- Co2GaGe2 (#164): r2SCAN (remark: +1.65 eV on another face) r2SCAN adsorption energy of H relative to that of CO 1.32 eV
- SmPt2Cu3 (#191): r2SCAN (remark: +1.02 eV on another face) r2SCAN adsorption energy of H relative to that of CO 1.32 eV
- PdPtSi2 (#11): r2SCAN (remark: +0.72 eV on another face) r2SCAN adsorption energy of H relative to that of CO 0.01 eV
- BaPdSn3 (#107): r2SCAN (remark: +0.84 eV on another face) r2SCAN adsorption energy of H relative to that of CO 1.07 eV